Computed values

TlSbO4 (No. 65) / HSE06 (remark: doubtful) / hole effective mass mh* harmonically averaged over directions: 1.197 m0
ScAuSnS2Se (No. 63) / PBEsol / hole effective mass mh* harmonically averaged over directions: 0.318 m0
ordered Mg4SnSe2.5S0.5Te2 (No. 6) / PBEsol / hole effective mass mh* harmonically averaged over directions: 0.549 m0 / median ħω of optical transitions: 3.715 eV / ΔH_mix relative to Mg4SnS3Te2 (R3m) and Mg4SnSe3Te2 (R3m): 1.265 meV per atom
Cs3K2NaP3H3 (R3) / PBEsol (remark: doubtful) / hole effective mass mh* harmonically averaged over directions: 1.388 m0
tantalum tungsten molybdenum oxide Ta2WMoO11 (No. 160) / HSE06 (remark: doubtful) / hole effective mass mh* harmonically averaged over directions: 2.088 m0
lithium thallium chloride Li2TlCl3 (No. 115) / mBEEF / hole effective mass mh* harmonically averaged over directions: 1.824 m0
rubidium bismuth sulfide Rb3BiS4 (No. 217) / HSE06 / hole effective mass mh* harmonically averaged over directions: 2.169 m0
BaSrLaTaO6 (Cm) / MS0 (remark: doubtful) / hole effective mass mh* harmonically averaged over directions: 3.435 m0